Simulation summary

With optB88-vdW, we obtain for Na4C4PN3 [Fmm2, No. 42] (remark: doubtful: it includes the strain energy of another functional's geometry) an energy of mixing from NaCN and NaCP in the Pmmn structure of 57.28 meV/atom. Calculations on Na2C2PN [Pmm2] with optB88-vdW (remark: doubtful: it includes the strain energy of another functional's geometry) yield an energy of mixing from NaCN and NaCP in the Pmmn structure of 78.18 meV/atom.